Simulation summary

At the DFT-PBEsol level, SnO2 (P42/mnm) (at the lattice parameters of TiO2) shows a ⟨d_NN⟩ of 1.951 Å and an average Sn-site bond length (6 nearest neighbors) of 1.958 Å.
According to DFT-r2SCAN, Ni2AgAl4 (R3m) (at the lattice parameters of Ni2CuAl4) has a ⟨d_NN⟩ of 2.476 Å and an average Ag-site bond length (12 nearest neighbors) of 2.712 Å.
According to r2SCAN+rVV10, MnNiSeS (Pmm2) (under uniaxial strain of +2% in the [010] direction, other dimensions fixed) has a ⟨d_NN⟩ of 2.209 Å, a shortest Ni nearest-neighbour distance of 2.188 Å and a longest Ni–neighbour distance in the first coordination sphere of 2.578 Å.
According to DFT-PBEsol, B2PAs (R3m) (+2.4% (10-10) biaxial strain, out-of-plane dimension fixed) has a ⟨d_NN⟩ of 2.007 Å, a shortest As nearest-neighbour distance of 2.048 Å and a longest As–neighbour distance in the first coordination sphere of 2.127 Å.
According to DFT-r2SCAN, Co2PtTiSi2 (P-4m2) (at the lattice parameters of Co2PtNiSi2) has a ⟨d_NN⟩ of 2.305 Å and an average Ti-site bond length (4 nearest neighbors) of 2.368 Å.
At the DFT-r2SCAN level, BaPtN (P42/mmc) ([100], [001] shear strain component = +6.75%) shows a ⟨d_NN⟩ of 2.221 Å, a shortest N nearest-neighbour distance of 1.931 Å and a longest N–neighbour distance in the first coordination sphere of 1.932 Å.
At the DFT-PBEsol level, NiPt3 (P4/nmm) (at the lattice parameters of IrPt3) shows a ⟨d_NN⟩ of 2.666 Å and an average Ni-site bond length (12 nearest neighbors) of 2.639 Å.
At the DFT-r2SCAN level, V4Zn4Co (I4/mmm) (at the lattice parameters of V4CoNi4) shows a ⟨d_NN⟩ of 2.488 Å and an average Zn-site bond length (12 nearest neighbors) of 2.536 Å.